First-principles data

We ran r²SCAN on Ni3V2Si [P6_3/mmc] and found that its largest local moment is 1.28 μB, its magnetization is 0.64 T, its modulus of the electron spin polarization P(EF) is 2 % and its lowest energy among non-FM spin configurations, referenced to FM is 10 meV per magnetic atom. We ran r²SCAN on AlTlLiF6 [P-31c] and found that its largest local moment is 0.25 μB, its magnetization is 0.00 T and its lowest energy among non-FM spin configurations, referenced to FM is -23 meV per magnetic atom.